Calculated properties

Ga2Fe2YC [P4/mmm, #123] | optB88-vdW | E_f: -0.40 eV/atom
Hf2Nb2VN5 [P3m1] | HSE06 hybrid DFT (remark: doubtful: it includes the strain energy of another functional's geometry) | E_f: -1.23 eV/atom